DFT results

Q: What does transition-state theory on rev-vdW-DF2//r2SCAN+rVV10 (no better than guessing on published processes) give for the initial uptake of MoCl5 after the inhibitor 3-hexyne (100 Pa; a layer with a one-molecule gap in each cell wherever it stays) on bare Ru(0001) versus amorphous SiO2 with 4.1 OH per nm² (precursor at 10 Pa) (remark: this method missed its lab check on sticking probabilities; first steps on ideal surfaces, not a film's selectivity; one patch of a glass that a learned potential made; the slab has a lower form; this approach missed its lab check on selectivity; uptake on Ru(0001) may be too high; uptake on SiO2 may be too low)?
A: The log10 of the uptake selectivity for Ru(0001) over SiO2 (ratio of rates) at 250 °C is 2.0, the log10 of the uptake selectivity for Ru(0001) over SiO2 (ratio of rates) at 400 °C is 2.5 and the log10 of the uptake selectivity for Ru(0001) over SiO2 (ratio of rates) at 550 °C is 2.8.